Simulation summary

- PdSi2 (Fm-3m): DFT-r2SCAN degree of current spin polarization (negative when minority-spin dominated) 0.00 %, ω<sub>p</sub>,min over all directions 5.98 eV, largest plasma energy ħω_p along any direction 5.98 eV, bulk resistivity times mean free path, ρ<sub>0λ</sub> 13.0 10⁻¹⁶ Ω m², ρλ along the best axis 13.0 10⁻¹⁶ Ω m², resistivity × electron MFP, worst axis 13.0 10⁻¹⁶ Ω m²
- BiTl (P4/mmm): r2SCAN+rVV10 degree of current spin polarization (negative when minority-spin dominated) 0.00 %, root mean square Fermi velocity 10.39 10⁵ m/s, ω<sub>p</sub>,min over all directions 5.50 eV, bulk resistivity times mean free path, ρ<sub>0λ</sub> 12.1 10⁻¹⁶ Ω m², ρλ along the best axis 10.6 10⁻¹⁶ Ω m², resistivity × electron MFP, worst axis 17.4 10⁻¹⁶ Ω m²
- HfTe (P-6m2): r2SCAN+rVV10 degree of current spin polarization (negative when minority-spin dominated) 0.00 %, root mean square Fermi velocity 2.94 10⁵ m/s, ω<sub>p</sub>,min over all directions 0.84 eV, bulk resistivity times mean free path, ρ<sub>0λ</sub> 224.3 10⁻¹⁶ Ω m², ρλ along the best axis 217.3 10⁻¹⁶ Ω m², resistivity × electron MFP, worst axis 228.0 10⁻¹⁶ Ω m²
- In<sub>4</sub>Se<sub>3</sub>S<sub>2</sub> (C2/m): r2SCAN+rVV10 degree of current spin polarization (negative when minority-spin dominated) 0.00 %, root mean square Fermi velocity 7.65 10⁵ m/s, ω<sub>p</sub>,min over all directions 2.45 eV, bulk resistivity times mean free path, ρ<sub>0λ</sub> 28.4 10⁻¹⁶ Ω m², ρλ along the best axis 18.4 10⁻¹⁶ Ω m², resistivity × electron MFP, worst axis 60.2 10⁻¹⁶ Ω m²